Simulation summary

Task: estimate the r2SCAN result for BaMg2Pb2 in P4/nmm (r2SCAN structure).
Answer: resistivity–mean free path product for transport along a, constant-λ approximation 21.0 ×10⁻¹⁶ Ω m², c-axis ρ₀λ figure of merit in the constant-mean-free-path approximation 460 ×10⁻¹⁶ Ω m² and ratio λ/⟨σ⟩ of mean free path to direction-averaged conductivity (constant λ) 30.8 ×10⁻¹⁶ Ω m²

Task: estimate the r2SCAN result for PbMgCa in Pnma, No. 62 (r2SCAN-relaxed structure, b < a < c) (remark: its Fermi surface is small, so slight doping could change this greatly).
Answer: resistivity–mean free path product for transport along a, constant-λ approximation 629 ×10⁻¹⁶ Ω m², ρλ along the b axis at constant λ 912 ×10⁻¹⁶ Ω m², c-axis ρ₀λ figure of merit in the constant-mean-free-path approximation 617 ×10⁻¹⁶ Ω m² and ratio λ/⟨σ⟩ of mean free path to direction-averaged conductivity (constant λ) 697 ×10⁻¹⁶ Ω m²

Task: estimate the PBEsol result for Bi2Ni3Se2 in C2/m, No. 12 (r²SCAN geometry, cell setting with c < b < a).
Answer: ratio λ/⟨σ⟩ of mean free path to direction-averaged conductivity (constant λ) 22.2 ×10⁻¹⁶ Ω m²

Task: estimate the PBEsol result for antiperovskite CdNi3N (r2SCAN-relaxed structure).
Answer: ρ₀λ product (constant mean free path approximation) 13.8 ×10⁻¹⁶ Ω m²

Q: What does r2SCAN + SOC give for Cu2BaSb2 in P4/nmm, No. 129 (r2SCAN-relaxed structure)?
A: The resistivity–mean free path product for transport along a, constant-λ approximation is 15.4 ×10⁻¹⁶ Ω m², the c-axis ρ₀λ figure of merit in the constant-mean-free-path approximation is 72.0 ×10⁻¹⁶ Ω m² and the ratio λ/⟨σ⟩ of mean free path to direction-averaged conductivity (constant λ) is 20.8 ×10⁻¹⁶ Ω m².

Q: What does r2SCAN give for InRhCa in Pnma, No. 62 (r2SCAN-relaxed structure, b < a < c)?
A: The resistivity–mean free path product for transport along a, constant-λ approximation is 17.4 ×10⁻¹⁶ Ω m², the ρλ along the b axis at constant λ is 12.7 ×10⁻¹⁶ Ω m², the c-axis ρ₀λ figure of merit in the constant-mean-free-path approximation is 16.1 ×10⁻¹⁶ Ω m² and the ratio λ/⟨σ⟩ of mean free path to direction-averaged conductivity (constant λ) is 15.2 ×10⁻¹⁶ Ω m².

Q: What does r2SCAN + SOC give for CdPd5As in P4/mmm, No. 123 (r2SCAN-relaxed structure)?
A: The resistivity–mean free path product for transport along a, constant-λ approximation is 16.9 ×10⁻¹⁶ Ω m², the c-axis ρ₀λ figure of merit in the constant-mean-free-path approximation is 12.7 ×10⁻¹⁶ Ω m² and the ratio λ/⟨σ⟩ of mean free path to direction-averaged conductivity (constant λ) is 15.2 ×10⁻¹⁶ Ω m².

Q: What does r2SCAN give for NiLaAsO in P4/nmm, No. 129 (r2SCAN-relaxed structure)?
A: The resistivity–mean free path product for transport along a, constant-λ approximation is 11.6 ×10⁻¹⁶ Ω m², the c-axis ρ₀λ figure of merit in the constant-mean-free-path approximation is 1940 ×10⁻¹⁶ Ω m² and the ratio λ/⟨σ⟩ of mean free path to direction-averaged conductivity (constant λ) is 17.3 ×10⁻¹⁶ Ω m².

Task: estimate the r2SCAN result for OsLa3 in Pnma, No. 62 (geometry optimized at the r²SCAN level, axis convention c < a < b).
Answer: resistivity–mean free path product for transport along a, constant-λ approximation 35.4 ×10⁻¹⁶ Ω m², ρλ along the b axis at constant λ 27.9 ×10⁻¹⁶ Ω m², c-axis ρ₀λ figure of merit in the constant-mean-free-path approximation 38.6 ×10⁻¹⁶ Ω m² and ratio λ/⟨σ⟩ of mean free path to direction-averaged conductivity (constant λ) 33.3 ×10⁻¹⁶ Ω m²

Q: What does HSE06 give for Nb2La3N6 in I4/mmm, No. 139 (r2SCAN-relaxed structure)?
A: The resistivity–mean free path product for transport along a, constant-λ approximation is 25.6 ×10⁻¹⁶ Ω m², the c-axis ρ₀λ figure of merit in the constant-mean-free-path approximation is 2200 ×10⁻¹⁶ Ω m² and the ratio λ/⟨σ⟩ of mean free path to direction-averaged conductivity (constant λ) is 38.2 ×10⁻¹⁶ Ω m².

Task: estimate the PBEsol result for RhZrGe in Pnma, No. 62 (r2SCAN-relaxed structure, b < a < c).
Answer: resistivity–mean free path product for transport along a, constant-λ approximation 23.2 ×10⁻¹⁶ Ω m², ρλ along the b axis at constant λ 15.2 ×10⁻¹⁶ Ω m², c-axis ρ₀λ figure of merit in the constant-mean-free-path approximation 14.4 ×10⁻¹⁶ Ω m² and ratio λ/⟨σ⟩ of mean free path to direction-averaged conductivity (constant λ) 16.8 ×10⁻¹⁶ Ω m²

Task: estimate the HSE06 result for TaBaSe3 in P63/mmc, No. 194 (r2SCAN-relaxed structure) (remark: without dispersion, so weakly bound layers or chains may lie too far apart).
Answer: resistivity–mean free path product for transport along a, constant-λ approximation 114 ×10⁻¹⁶ Ω m², c-axis ρ₀λ figure of merit in the constant-mean-free-path approximation 28.3 ×10⁻¹⁶ Ω m² and ratio λ/⟨σ⟩ of mean free path to direction-averaged conductivity (constant λ) 56.7 ×10⁻¹⁶ Ω m²

Q: What does HSE06 give for L12 TaRh3 in Pm-3m (r2SCAN structure)?
A: The ρ₀λ product (constant mean free path approximation) is 11.4 ×10⁻¹⁶ Ω m².

Q: What does TASK give for nickel monosilicide (NiSi) in Pmmn, No. 59 (with b the longer of the a and b axes) (remark: not checked against measurements)?
A: The resistivity–mean free path product for transport along a, constant-λ approximation is 14.8 ×10⁻¹⁶ Ω m², the ρλ along the b axis at constant λ is 16.6 ×10⁻¹⁶ Ω m², the c-axis ρ₀λ figure of merit in the constant-mean-free-path approximation is 11.5 ×10⁻¹⁶ Ω m² and the direction-averaged ρ₀λ product (constant mean free path approximation) is 14.0 ×10⁻¹⁶ Ω m².

Q: What does r2SCAN + SOC give for AgYSb2 in P4/nmm, No. 129 (r2SCAN-relaxed structure)?
A: The resistivity–mean free path product for transport along a, constant-λ approximation is 20.5 ×10⁻¹⁶ Ω m², the c-axis ρ₀λ figure of merit in the constant-mean-free-path approximation is 108 ×10⁻¹⁶ Ω m² and the ratio λ/⟨σ⟩ of mean free path to direction-averaged conductivity (constant λ) is 28.1 ×10⁻¹⁶ Ω m².

Q: What does r2SCAN give for InMgLi2 in Fm-3m, No. 225 (remark: not checked against measurements)?
A: The ρ₀λ product (constant mean free path approximation) is 11.6 ×10⁻¹⁶ Ω m².